* orthorhombic MoW₃S₂Te₆ (Pmm2, No. 25), point defect Sc(W) (site 3 of 3), 1 in 6: optB88-vdW (remark: doubtful: it includes the strain energy of another functional's geometry) substitution energy -1.5 eV
* PdAuSnSb (P3m1), (11-20) surface, 6.3 Å film: GGA-PBEsol density of states within about 0.2 eV of the Fermi energy 0.666 states/eV per atom
* tetragonal Pt₅Fe₄ (I4/mmm, No. 139): MS1 (remark: doubtful: it includes the strain energy of another functional's geometry) formation energy -0.2 eV atom⁻¹
* tetragonal Rb₂TeBr₄I₂ (I4/m, No. 87), (1 0 1)-oriented surface, 6.4 Å film: r²SCAN+rVV10 ionization potential (IP) 6.2 eV
* tetragonal PbGaV₄ (P4/mmm, No. 123): r²SCAN a-axis lattice constant 3.219 Å, lattice constant c 8.785 Å, mass per unit volume 8.768 g/cm3, average nearest-neighbor distance 2.614 Å, mean Pb–neighbor distance (14 nearest neighbors) 2.985 Å
* tetragonal Ag₂PdY₃ (P4/mmm, No. 123), (1 1 0)-oriented surface, 10.0 Å film: optB86b-vdW density of states within about 0.2 eV of the Fermi energy 0.843 states/eV per atom
* tetragonal GaAgS₂, point defect Pt(Ga), 1 in 8: mBEEF net spin magnetic moment per cell 3 Bohr magnetons, maximum local spin moment 1.097 Bohr magnetons
* orthorhombic Ru₂Cl₅Br (Amm2, No. 38), point defect Te(Cl) (site 1 of 3), 1 in 20: r²SCAN+D3(BJ) a-axis lattice constant 5.675 Å, lattice constant b 10.50 Å, lattice constant c 6.257 Å, mean distance between the dopant and its 2 nearest neighbours 2.517 Å, volumetric strain based on volume per atom 0.482 %
* monoclinic NbSe₂Br₂ (C2/m, No. 12), 2D sheet, 1 layer: DFT-LDA E_vac − E_CBM 4.2 eV
* hexagonal CuBaSb (P6₃/mmc, No. 194), (112̄0)-oriented surface, 4.5 Å film: HSE ionization potential (IP) 3.7 eV
* trigonal HgCdSSe (P3m1, No. 156), point defect I(S) (next to 4 Cd), 1 in 9: DFT-LDA (remark: doubtful: it includes the strain energy of another functional's geometry) substitution energy 0.6 eV
* hexagonal ZnAg₄Sr (P6̄m2, No. 187): optPBE-vdW density of states within about 0.4 eV of the Fermi energy 0.387 states/eV per atom
* tetragonal CaB₂C₂ (I4/mcm, No. 140), (1 0 0)-oriented surface, 8.0 Å film: GAM E_vac − E_CBM 3.2 eV
* tetragonal GaBaSbF (P4/nmm, No. 129), (1 0 1)-oriented surface, 8.3 Å film: GGA-PBEsol ionization potential (IP) 4.0 eV
* orthorhombic ZnCdMgS₃ (Imm2, No. 44), (0 1 0)-oriented surface, 7.9 Å film: MS2 (remark: doubtful: it includes the strain energy of another functional's geometry) surface energy γ 0.5 J m⁻²
* HgSbAs (P3m1), Bi substituting for Sb, 1 in 9: TASK (remark: doubtful) density of states within about 0.4 eV of the Fermi energy 0.245 states/eV per atom
* MoRu6Al5 (Immm): DFT-LDA density of states within about 0.4 eV of the Fermi energy 0.552 states/eV per atom
* orthorhombic Pt₈Cr₂V (Immm, No. 71), (0 0 1)-oriented surface, 5.8 Å film: GGA-PBEsol magnetic moment per atom 0.6 μB per atom
* monoclinic Mo₄Hf₂CN₅ (C2, No. 5), neutral point defect V(Mo) (site 2 of 2), 36-atom cell, from the pure elements: MACE-MPA-0 (machine-learned potential) energy of formation 0.2 eV
* Sc2ZrCo3 (P4/mmm), Ta substituting for Sc, 1 in 8: HSEsol density of states within about 0.4 eV of the Fermi energy 0.349 states/eV per atom, spin polarization ratio near the Fermi energy 35.45 %, maximum local spin moment 1.535 Bohr magnetons
* L12 TaCo3 (Pm-3m), Si substituting for Co, 1 in 24: r²SCAN density of states within about 0.4 eV of the Fermi energy 0.720 states/eV per atom
* monoclinic VMgI₄ (P2/m, No. 10): rVV10 bulk elastic modulus 22 GPa
* CoSb2-type IrN₂, point defect Te(Ir), 1 in 16: GGA-PBEsol substitution energy 3.5 eV
* tetragonal Pt₃Mo (I4/mmm, No. 139), (1 0 0)-oriented surface, 5.8 Å film: r²SCAN surface energy γ 2.5 J m⁻²
* tetragonal Bi₂Ni₂HfMg (I4̄2d, No. 122): optB88-vdW (remark: doubtful: it includes the strain energy of another functional's geometry) formation energy -0.2 eV atom⁻¹
* rhombohedral Nb₅TiC₃ (R3, No. 146): GGA-PBEsol density of states within about 0.4 eV of the Fermi energy 0.612 states/eV per atom
* NaO (P63/mmc), (11-20) surface, 9.2 Å film: r²SCAN ionization potential (IP) 3.4 eV
* cubic BiAlBa₂O₆ (Fm3̄m, No. 225), point defect Ti(Bi), 1 in 4: r²SCAN a-axis lattice constant 8.080 Å, mean distance between the dopant and its 6 nearest neighbours 2.025 Å, volumetric strain based on volume per atom -1.875 %
* rhombohedral FrICl₂ (R3̄m, No. 166): HSE a-axis lattice constant 6.587 Å, lattice constant c 12.53 Å, mass per unit volume 4.453 g/cm3, average nearest-neighbor distance 2.836 Å, shortest interatomic contact 2.541 Å
* ZrCd3 (Pm-3m), (111) surface, 12.5 Å film: DFT-LDA density of states within about 0.2 eV of the Fermi energy 0.898 states/eV per atom
* Sr2Sb2Te (I4/mmm), (101) surface, 16.6 Å film: SevenNet-l3i5 (machine-learned potential) surface energy γ 0.2 J m⁻²
* tetragonal CoHgC₄N₄S₄ (I4̄, No. 82), point defect B(C), 12.5% B: r²SCAN50 calculated energy of the lowest unoccupied state relative to the highest occupied state 4.789 eV, net spin magnetic moment per cell 7 Bohr magnetons, maximum local spin moment 2.725 Bohr magnetons